Crystal & Space group & Method & Remark & Result \\
\hline
ordered Na0.75Li0.25S & Amm2 & DFT (PBEsol) & - & volume 24.6 Å³ per atom \\
Hf3CoO & Cmcm & DFT (PBEsol) & without LO-TO splitting & top optical phonon 432 cm⁻¹ \\
CoCrSb & Pnma & HSE06 hybrid DFT & doubtful: it relaxed to a cell whose proportions differ from the given one's by over 8% & energy of formation -0.05 eV per atom \\
Co5PdGe3 & Amm2 & DFT (PBEsol) & - & volume 12.2 Å³ per atom \\